Computed values

When an O atom (bonded to 1 In and 3 Zn; 3.09 Å from the defect) at interstitial H (charge -1; as H on metal; nearest metals In at 1.9 Å, In at 1.9 Å, Ga at 3.2 Å, Ga at 3.2 Å and Zn at 3.3 Å) in underdense amorphous InGaZnO4 of density 4.75 g/cm³ is calculated with r²SCAN (remark: not checked against measurements; a learned potential made the glass; usually not the lowest form at this charge; includes a lasting rearrangement of the glass; without the cell's charged background, about 0.2 eV higher per unit of positive charge; with the core hole its sign may differ), the initial-state contribution to the O 1s binding energy shift from the average over O atoms in the defect-free film is -0.37 eV and the defect-induced initial-state shift in the O 1s binding energy of the same atom is -0.18 eV.